Within r2SCAN ΔSCF on r2SCAN+rVV10 geometries, an I atom (bonded to H, and to Ru of the surface) of intact adsorbed HI on Ru(0001) with one hcp-bound O atom per four top-layer Ru atoms (2×2 periodicity) (coverage 0.99 per nm²) (remark: its lab check passed, but had no case like this; at best metastable, as a reacted form is lower) is found to have a core-level I 3d5/2 binding energy (from the Fermi level, calibrated to one measured line) of 620.76 eV.